With transition-state theory on ωB97M-V//r2SCAN+rVV10, we obtain for the reaction O-H* + SiHCl3 → O-SiHCl2* + HCl (first ligand exchange) on (0001)-oriented α-Al2O3 with a hydroxylated surface, 15.3 bridge-bonded OH per nm² (1.37 nm² cell) (remark: r2SCAN+rVV10 missed its lab check on barriers) a common logarithm of the rate constant in s⁻¹ for the adsorbed reactant to cross the barrier at 300 °C of 7.1 and a common logarithm of the rate constant in s⁻¹ for the adsorbed reactant to cross the barrier at 400 °C of 7.8.

With DFT-r2SCAN, we obtain for Ir on Ga's site in CuAu-I ordered InGaAs2 in P-4m2 (net spin 1 μB at charge +1 and 2 μB at charge 0) (remark: the spin is unsure; one charge would lose its carrier to a band; such values missed their lab check) a reorganisation energy λ for q = +1, starting at the q = 0 equilibrium geometry of 0.11 eV, a Huang-Rhys parameter for charge state +1, from the relaxed geometry of charge state 0 of 9.2, a ħω_eff, charge state q = +1, along the +1/0 configuration coordinate of 11 meV, a reorganisation energy λ for q = 0, starting at the q = +1 equilibrium geometry of 0.12 eV, a Huang-Rhys parameter for charge state 0, from the relaxed geometry of charge state +1 of 9.5 and a ħω_eff, charge state q = 0, along the +1/0 configuration coordinate of 11 meV.

With HSE06 + Boltzmann transport with a constant mean free path, we obtain for BaPtCd2 in Cmcm (r2SCAN structure, axes a < c < b) (remark: the same calculation in r2SCAN missed its lab check; so anisotropic that a polycrystal's value can lie far from the mean) a Hall carrier concentration nH at 295 K (from the magnitude of the mean RH) of 4.00 ×10²² cm⁻³ and a Hall mobility at 295 K normalized to a 1 nm mean free path of 0.820 cm2/V·s.

With optB88-vdW//rev-vdW-DF2, we obtain for the reaction Al(N(CH3)2)3* + Ti(N(CH3)2)2Cl2* → Al(N(CH3)2)3Cl* + Ti(N(CH3)2)2Cl* on Al-terminated Al3Ti(110) (remark: this method puts whole depositions too far uphill) a surface reaction energy ΔE, each adsorbate in its own cell of 0.21 eV.

With r2SCAN on HSE06 geometries, we obtain for the v(Si) defect in zinc-blende Si0.5Ge0.5 (an ordered alloy, charge -1, spin 3/2, about Td symmetry, nucleus: Si with 4 Ge at 2.40 to 2.41 Å, 4.76 Å from the atom with the most spin, mean of 12 alike) an atomic spin population (Voronoi partitioning) of -0.001 electrons.

Calculations on Ag migration by the vacancy mechanism in NiSi in Pnma (on Ni's site, paired with a vacancy of Ni, axes b < a < c) with RPBE on r2SCAN geometries (remark: the same calculation in r2SCAN missed its lab check; an upper bound) yield an activation energy of diffusion at a fixed vacancy concentration of 2.18 eV.

With HSE06 on r2SCAN+rVV10 geometries, we obtain for antipolar orthorhombic (Pbca) HfO2 with La on 18.8% of the cation sites and compensating vacancies on 4.69% of the O sites (stress-free, one quasi-random Hf26La6O61 cell) (remark: not checked against measurements; the antipolar phase is strongly distorted) a calculated VBM–CBM gap (counting any defect levels) of 5.10 eV.

Calculations on an O atom (bonded to 2 In, 1 Ga and 1 Zn; 3.86 Å from the defect) at interstitial H (charge -1; as H on metal; nearest metals Zn at 1.6 Å, Zn at 1.7 Å, Ga at 2.5 Å, Ga at 2.8 Å and In at 3.5 Å) in glassy InGaZnO4 with LAK on r2SCAN geometries (remark: such values missed their lab check; a learned potential made the glass; usually not the lowest form at this charge; includes a lasting rearrangement of the glass) yield a ¹⁷O NMR quadrupolar coupling parameter C_Q of 1.44 MHz.